Y3Pd13Sb2 in P4/mmm
functional: r²SCAN
ρ_calc: 9.80 g/cm3
energy relative to the most stable decomposition products: -6 meV per atom
E_coh: 4.69 eV atom⁻¹
DOS at EF: 0.24 per eV per atom

NaCl-type VH
functional: r²SCAN
ρ_calc: 5.72 g/cm3
energy relative to the most stable decomposition products: 51 meV per atom
E_coh: 3.70 eV atom⁻¹
DOS at EF: 0.78 per eV per atom
experiment: VH (phase not stated): density = 5.4 g/cm³

KLiSiF6 in P63mc
functional: r²SCAN
ρ_calc: 2.71 g/cm3
E_coh: 4.74 eV atom⁻¹

BaPt2As2 in P4/mmm
functional: r²SCAN
ρ_calc: 10.21 g/cm3
energy relative to the most stable decomposition products: 139 meV per atom
E_coh: 4.60 eV atom⁻¹
DOS at EF: 0.70 per eV per atom

Ni4GaGe3 in P21/m
functional: r²SCAN
ρ_calc: 8.20 g/cm3
energy relative to the most stable decomposition products: 18 meV per atom
E_coh: 4.42 eV atom⁻¹
DOS at EF: 0.27 per eV per atom

Zr2HgPbN in P-3m1
functional: r²SCAN
ρ_calc: 9.90 g/cm3
E_coh: 4.77 eV atom⁻¹
DOS at EF: 0.274 per eV per atom

CsPt5GaTe2 in P4/mmm
functional: r²SCAN+rVV10
ρ_calc: 12.07 g/cm3
E_coh: 4.87 eV atom⁻¹
DOS at EF: 0.576 per eV per atom

Na2DyCl5 in P21/c
functional: r²SCAN+rVV10
ρ_calc: 2.99 g/cm3

HfHg2B in P-3m1
functional: r²SCAN
ρ_calc: 14.01 g/cm3
E_coh: 3.77 eV atom⁻¹
DOS at EF: 0.39 per eV per atom

PdPS in C2/c
functional: r²SCAN+rVV10
ρ_calc: 5.17 g/cm3
energy relative to the most stable decomposition products: -60 meV per atom
E_coh: 4.20 eV atom⁻¹
experiment: PdPS (Pbcn): density = 5.13 g/cm³ (single crystal, directly measured)

ScNiSn in F-43m
functional: r²SCAN
ρ_calc: 6.40 g/cm3
E_coh: 4.63 eV atom⁻¹
DOS at EF: 1.049 per eV per atom

Ba2H2Te in P-3m1
functional: r²SCAN
ρ_calc: 4.40 g/cm3
energy relative to the most stable decomposition products: 61 meV per atom
E_coh: 3.37 eV atom⁻¹